wurtzite ZnO [P6₃mc, no. 186], Mo dopant on a Zn site, ground-state structure at each charge state q
functional: DD-r²SCAN
remark: not checked against measurements
relaxation volume ΔV_rel of the +3 charge state, Fermi energy at the valence band edge: 17.0 Å3
relaxation volume for q = +3, EF at the CBM: 24.4 Å3
strain derivative of the defect formation energy, dE_f/dε, for biaxial tension in the (001) plane, q = +3, EF at the VBM: -268 meV/%
lowest slope of formation energy vs. tensile strain among defect orientations, uniaxial stress along [100], charge +3, Fermi level at the valence band maximum: -75 meV/%
max ∂E_form/∂ε for [100] uniaxial stress, tension positive, maximum taken over orientations, charge state q = +3, εF = VBM: -70 meV/%

one molybdenum atom on an unsupported 1H-WS₂ monolayer with two neighbouring sulfur vacancies on the upper side, saddle-point geometry for through-sheet diffusion
functional: r²SCAN+rVV10
sheet deformation energy: 6.18 eV

cubic CoSi₂ [Fm3̄m, no. 225], CaF2 prototype, tensile axis ∥ [210], all other σij = 0
functional: DFT (r2SCAN)
true stress in tension at 1% strain: 1.80 GPa
true stress in tension at 2.5% strain: 4.43 GPa
true stress in tension at 5% strain: 8.51 GPa
true stress in tension at 7.5% strain: 12.1 GPa
true stress in tension at 10% strain: 15.3 GPa

gas-phase reaction H2O + Si(NH2)(OSiH3)3 → NH3 + Si(OH)(OSiH3)3, second reactant: a molecular model of an amino group on oxide; surface modeled: silicon oxynitride
functional: r²SCAN-D4//ωB97X-D3(BJ)
remark: not checked against measurements
reaction enthalpy ΔHr (298 K): -45.5 kJ mol⁻¹

atomic ruthenium on the Ru(0001) surface precovered with carbon at 3.9 atoms/nm², 1.02 nm² surface supercell
functional: r²SCAN+rVV10//rev-vdW-DF2
remark: the same calculation in rev-vdW-DF2 missed its lab check on clean surfaces; the search may have missed a lower arrangement of the layer
formation energy relative to Ru(s): 1.64 eV
adsorption energy penalty vs. the clean surface (positive = weaker binding): 0.26 eV

neutral K atom interacting with a neutral Se atom in vacuum, lowest-lying electronic state obtained
functional: scalar-relativistic r²SCAN
energy of the second-lowest electron configuration found relative to the lowest at r = 0.7 Å: 0.85 eV
energy of the second-lowest electron configuration found relative to the lowest at r = 0.8 Å: 0.59 eV
energy of the second-lowest electron configuration found relative to the lowest at r = 1 Å: 0.59 eV
energy of the second-lowest electron configuration found relative to the lowest at r = 1.1 Å: 0.34 eV
energy of the second-lowest electron configuration found relative to the lowest at r = 1.2 Å: 0.96 eV
energy of the second-lowest electron configuration found relative to the lowest at r = 2.2 Å: 0.83 eV

O at the Ru(0001)/Si-terminated 3C-SiC(111) coincidence interface, 0.76 nm² of interface per solute atom, surface cell ratio 4:3, relative rotation 30°, residual SiC strain 1.4% / 1.4%
functional: DFT-PBEsol
remark: the same calculation in r2SCAN missed its lab check; an idealized interface, with no sites tried inside the SiC
Rice-Wang ΔW_sep per solute, solute retained on the cleaved Ru surface (< 0 embrittling): -1.84 eV

amorphous SiO2 with 4.1 OH per nm², reaction [C4H9O3P]H* + Ru(EtCp)(dmpd) → [C4H9O3P]Ru(EtCp)* + Hdmpd (Ru(EtCp)(dmpd) = (2,4-dimethylpentadienyl)(ethylcyclopentadienyl)ruthenium) at a full inhibitor layer of butylphosphonic acid (bound by BuPO3H2 + OH* → PC4H10O3* + H2O; 3.4 per nm²), 1.45 nm² cell, gas at 10 Pa
functional: transition-state theory on optB88-vdW//r²SCAN+rVV10
remark: not checked against measurements; a higher saddle may lie on the way; an unconfirmed saddle; one patch of a glass that a learned potential made; the product can fall back, so it assumes a further step that takes 1 s; the separated products may be too high; the slab has a lower form; with estimated vibrations
log₁₀ of the net reaction rate per surface site (s⁻¹) at 150 °C, side reactions ignored: -7.1
log₁₀ of the net reaction rate per surface site (s⁻¹) at 250 °C, side reactions ignored: -6.7
log₁₀ of the net reaction rate per surface site (s⁻¹) at 350 °C, side reactions ignored: -7.2

the reaction CH2CH* → CH2C* + H* on N-terminated ε-TaN(10-11)
functional: harmonic transition-state theory on optB88-vdW//rev-vdW-DF2
remark: the same calculation in rev-vdW-DF2 missed its lab check on barriers
log10(kf/s⁻¹) at 200 °C: 5.3
log10(kf/s⁻¹) at 300 °C: 6.8
log10(kf/s⁻¹) at 400 °C: 7.9
log₁₀(k_−1/s⁻¹), reverse step, per site with θ = 1 for each reacting adsorbate, T = 300 °C: 1.9

amorphous In2O3, O atom (bonded to 4 In; 3.14 Å from the defect) at an O vacancy (charge +2; the missing O was bonded to 4 In; nearest metals In at 2.2 Å, In at 2.4 Å, In at 2.4 Å, In at 2.7 Å and In at 4.0 Å)
functional: LAK on r²SCAN geometries
remark: such values missed their lab check; a learned potential made the glass
¹⁷O NMR quadrupolar coupling parameter C_Q: 1.51 MHz

GeAsSe [Pnna], P on Se's site
functional: r²SCAN+rVV10
number of unpaired electrons in the +1 charge state: 0.0
number of unpaired electrons in the 0 charge state: 1
number of unpaired electrons in the -1 charge state: 0.0
on-site magnetic moment of P in the 0 charge state, integrated over the PAW sphere: 0.31 μ_B

clean amorphous HfO₂, reaction [C2H6N]* + MoCl5 → Cl* + [C2H6N]MoCl4* at a full inhibitor layer of (dimethylamino)trimethylsilane (bound by SiMe3(NMe2) → SiC3H9* + C2H6N*; 0.8 per nm²), 1.19 nm² surface unit cell
functional: optB88-vdW//r²SCAN+rVV10
remark: not checked against measurements; from a constrained structure, not a true saddle; one patch of a glass that a learned potential made; the true top may be higher
saddle-point energy relative to the isolated reactants: -1.20 eV
transition-state energy relative to the adsorbed state: 1.82 eV

hydrogenated amorphous silicon carbide (SiC:H) with 42% H (modelled as Si40C44H60), reaction Si-Si + H2O → Si-OH + H-Si of one molecule with one Si-Si bond, at one 2.31 Å bond picked as typical, with the attacked Si bonded to 1 H, 2 C and 1 Si, and the leaving Si to 2 C and 2 Si at angles of 103°, 113° and 114° to the bond, in the product
functional: r²SCAN+rVV10
remark: the glass is a bond-switching model
Bader charge on Si at the site of attack: 2.89 e
q_Bader(leaving Si): 2.22 e
Bader charge on the O atom of the molecule: -1.45 e
QTAIM charge of the transferred H atom: -0.69 e

a-InGaO (In:Ga = 2:1), H on metal at an O vacancy holding one H (charge +1)
functional: LAK on r²SCAN geometries
remark: such values missed their lab check, which had only other elements; a learned potential made the glass; some sites include a lasting rearrangement of the glass
²H C_Q magnitude (mean of 5 sites): 0.058 MHz
min. absolute ²H QCC (C_Q, 5 sites): 0.038 MHz
max. absolute ²H QCC (C_Q, 5 sites): 0.075 MHz
1σ width of the distribution of ²H quadrupolar coupling (C_Q) magnitudes over 5 sites: 0.015 MHz

an extra H atom in amorphous MoN, in one cell, at the most stable site, with nearby atoms N 1.03, N 2.16, Mo 2.34 Å away, without zero-point energy
functional: PBEsol on rescaled r²SCAN geometries
remark: not checked against measurements; a learned potential made the glass
incorporation energy per atom at the most stable site (H₂ gas reference): -0.60 eV

reaction Rh(acac)(CO)2* + H* → Rh(CO)2* + Hacac* on Rh(211), Hacac: acetylacetone (enol), acac: acetylacetonate
functional: harmonic transition-state theory on r²SCAN+rVV10//rev-vdW-DF2
remark: the same calculation in rev-vdW-DF2 missed its lab check on barriers; the slab's lower magnetic state isn't used
log10(kf/s⁻¹) at 200 °C, per site at unit coverages: 3.1
log10(kf/s⁻¹) at 300 °C, per site at unit coverages: 4.9
log10(kf/s⁻¹) at 400 °C, per site at unit coverages: 6.1
log₁₀(k_−1/s⁻¹), reverse step, per site with θ = 1 for each reacting adsorbate, T = 300 °C: 6.6

beta-MgAgSb, structure optimized with r2SCAN
functional: r²SCAN + Boltzmann transport with a constant mean free path
remark: not checked against measurements
orbital MR (B ⊥ I, Bλ = 100 T nm, three-axis average): 1.9 %
orbital MR (B ⊥ I, Bλ = 1000 T nm, three-axis average): 85 %
orbital Δρ/ρ (B ∥ I, three-axis average, Bℓ = 100 T nm): 0.25 %
orbital Δρ/ρ (B ∥ I, three-axis average, Bℓ = 1000 T nm): 4.4 %

amorphous InGaZnO4, Ga atom (bonded to 4 O; to 5 O without the defect; 2.26 Å from the defect) at an O vacancy holding one H (charge +1; as H on metal; the missing O was bonded to 2 Ga and 2 Zn; nearest metals Zn at 1.7 Å, Ga at 1.7 Å, Ga at 2.3 Å, Zn at 2.6 Å and Zn at 3.6 Å)
functional: LAK on r²SCAN geometries
remark: such values missed their lab check; a learned potential made the glass; the sign means little, as η is near 1
C_Q(⁷¹Ga): -9.3 MHz

H adatom defect in free-standing monolayer MoSi₂N₄
functional: r²SCAN+rVV10
remark: depends on the cell's size; not checked against measurements
neutral defect formation energy referenced to H₂ gas: 1.71 eV

NH₂/NH-terminated amorphous Si₃N₄ (4.3 NH₂/nm², 4.3 NH/nm²), reaction Hacac → acac* + H* (by O-H scission, opening one of the surface's Si-N bonds; Hacac = acetylacetone (enol)), 1.16 nm² surface unit cell
functional: optB88-vdW//r²SCAN+rVV10
remark: not checked against measurements; its edge-sharing tetrahedra may be unusually reactive; one patch of a glass that a learned potential made; the slab has a lower form
ΔE, separated reactants → adsorbed products: -0.83 eV

wurtzite GaN [P6₃mc, no. 186], defect pair of a B dopant on a Ga site and the H interstitial, charge +1, Cs symmetry, local vibrational mode: the 7th highest of 13
functional: DFT (r2SCAN)
remark: may lie within the host's longitudinal optical band
harmonic frequency ω: 757 cm^-1
harmonic LVM frequency for ¹⁰B instead of ¹¹B at the defect B site: 777 cm^-1

neutral P atom interacting with a neutral Sr atom in vacuum, lowest-energy state found, zero impact parameter, as a function of c.m. collision energy
functional: scalar-relativistic ωB97M-V
remark: not checked against measurements
distance of closest approach at 1 eV: 2.030 Å
distance of closest approach at 3 eV: 1.875 Å
distance of closest approach at 10 eV: 1.613 Å
distance of closest approach at 30 eV: 1.336 Å
distance of closest approach at 100 eV: 1.045 Å
distance of closest approach at 300 eV: 0.767 Å

monoclinic ordered Hf₀.₅Zr₀.₅O₂ [Pc, no. 7], defect pair of an Al dopant on a Hf site and the H interstitial, ordered alloy, lowest-energy configuration for each charge state
functional: DFT (r2SCAN)
remark: not checked against measurements
relaxation volume ΔV_rel of the 0 charge state: -0.7 Å3
rate of change of formation energy with (001) in-plane biaxial tensile strain at charge 0: 30 meV/%
strain derivative of the defect formation energy under uniaxial tension along [100], charge state 0: -55 meV/%

amorphous Al₂O₃ with 7.2 OH/nm², reaction C2H5O* + H2O → EtOH + OH* at a full inhibitor layer of ethanol (bound by EtOH + OH* → C2H5O* + H2O; 5.4 per nm²), A = 1.11 nm², P = 10 Pa
functional: transition-state theory on optB88-vdW//r²SCAN+rVV10
remark: r2SCAN+rVV10 missed its lab check on layers' densities and losses; one patch of a glass that a learned potential made; the loss may only thin the layer; the reference surface relaxed to a lower form; the slab has a lower form
log₁₀ of the net reaction rate per surface site (s⁻¹) at 150 °C, side reactions ignored: 0.4
log₁₀ of the net reaction rate per surface site (s⁻¹) at 250 °C, side reactions ignored: 0.4
log₁₀ of the net reaction rate per surface site (s⁻¹) at 350 °C, side reactions ignored: 0.5
log₁₀ of the net reaction rate per surface site (s⁻¹) at 450 °C, side reactions ignored: 0.6